Calculated properties

According to DFT (r2SCAN), interstitial lanthanum (La(i)) diffusion in monoclinic HfO2 (charge state +3) (remark: In r2SCAN a form with the displaced host atom further from the guest, or the host further rearranged, lies up to 0.1 eV below the lowest compact form) has a migration barrier along [1 1 0] of 2.03 eV and an upper bound to the energy barrier for migration in three dimensions of 2.79 eV.
According to DFT (r2SCAN), O migration by the vacancy mechanism in GaN (P63mc) (wurtzite, on N's site, paired with a vacancy of N, charge +2) (remark: The guest and the vacancy have formal charges of one sign, so they may repel, and be kept together only by the definition) has a migration barrier in the (0 0 1) plane of 4.00 eV, an energy at the top of the highest solute-atom jump of 3.78 eV and an upper bound to the energy barrier for migration in three dimensions of 4.44 eV.
According to RPA+ on HSE06's orbitals, interstitial aluminum (Al(i)) diffusion in diamond-cubic C (charge state +1) has a 3D migration barrier of 0.52 eV.
At the RPA+ on r2SCAN's orbitals level, Ta migration by the interstitial mechanism in ZnTe (zinc-blende, charge +2, unpaired electrons: 3) (remark: The search reached its limit of time before it had tried every likely hop, so a lower path is likelier than usual; If the spin changes on the way, to 1 unpaired electrons, the barrier in r2SCAN could be as low as 1.74 eV; this method missed its lab check) shows a 3D migration barrier of 2.04 eV.
At the RPA+ on HSE06's orbitals level, interstitial helium (He(i)) diffusion in 3C-SiC (charge state 0) (remark: this method missed its lab check) shows a 3D migration barrier of 1.57 eV.
According to RPA+ on r2SCAN's orbitals, interstitial silver (Ag(i)) diffusion in rutile TiO2 (charge state +1) (remark: this method missed its lab check) has a migration barrier along [0 0 1] of 0.41 eV.
At the DFT (r2SCAN) level, interstitial magnesium (Mg(i)) diffusion in wurtzite AlN (charge state +2) (remark: this method missed its lab check) shows a migration barrier in the (0 0 1) plane of 1.88 eV.
At the hybrid DFT (HSE06) level, interstitial silicon (Si(i)) diffusion in corundum Al2O3 (charge state 0) shows a migration barrier in the (0 0 1) plane of 2.21 eV.
At the hybrid DFT (HSE06) level, Vac(N)-mediated P(N) diffusion in hexagonal BN (charge state +1) shows a migration barrier in the (0 0 1) plane of 5.49 eV and an energy at the top of the highest solute-atom jump of 4.90 eV.
At the DFT (r2SCAN) level, Vac(Ti)-mediated Sn(Ti) diffusion in rock-salt TiC (remark: The search reached its limit of time before it had tried every likely hop, so a lower path is likelier than usual; In r2SCAN the search met a form with two or more host atoms on other elements' sites, 4.6 eV under the path's top; The C atoms round a vacancy of Ti can bond to each other in many ways, of which a search meets only some) shows a 3D migration barrier of 5.61 eV.
According to hybrid DFT (HSE06), interstitial zirconium (Zr(i)) diffusion in zinc-blende GaP (charge state +1, unpaired electrons: 3) (remark: If the spin changes on the way, to 1 unpaired electrons, the barrier in r2SCAN could be as low as 1.49 eV; If the spin changes on the way, to 1 unpaired electrons, the barrier in HSE06 could be as low as 1.59 eV) has a 3D migration barrier of 2.46 eV.
According to hybrid DFT (HSE06), interstitial cobalt (Co(i)) diffusion in zinc-blende ZnS (charge state +1, unpaired electrons: 2) (remark: this method missed its lab check) has a 3D migration barrier of 0.66 eV.
According to RPA+ on r2SCAN's orbitals, Li migration by the interstitial mechanism in La2O3 (hexagonal, charge +1) (remark: The lowest form's or the saddle's largest moves, in the smaller cell and then in HSE06, add up to over 0.8 Å, so HSE06's value is less sure; this method missed its lab check) has a migration barrier in the (0 0 1) plane of 0.47 eV.
At the RPA+ on r2SCAN's orbitals level, Sn migration by the vacancy mechanism in SnO2 (rutile, charge -4) (remark: In 72 sites r2SCAN's value is 3.32 eV, so it may not be converged with the cell's size; not checked against measurements) shows an E_m (second-shortest jump, 3.73 Å) of 3.03 eV.
According to CCSD(T) embedded in RPA+, Br migration by the interstitial mechanism in GaAs (zinc-blende, charge -1) (remark: not checked against measurements) has a 3D migration barrier of 0.81 eV.
According to r2SCAN on a learned potential's paths, O migration by the vacancy mechanism in In3GaO6 (R-3) (charge: -2, path: the easiest) (remark: The barrier in all three directions came out 0.08 eV below that of the easiest path, which can't be so. The two calculations differ in their size corrections or in the hops that they took to DFT, and both are that unsure) has an activation barrier for hopping of 0.89 eV.
At the hybrid DFT (HSE06) level, interstitial molybdenum (Mo(i)) diffusion in zinc-blende BAs (charge state 0) (remark: In r2SCAN the search met a form with two or more host atoms on other elements' sites, 2.7 eV under the path's top; r2SCAN's value in the smaller cell, where this and the later corrections are taken, differs from the larger cell's by 0.26 eV; this method missed its lab check) shows a 3D migration barrier of 3.69 eV.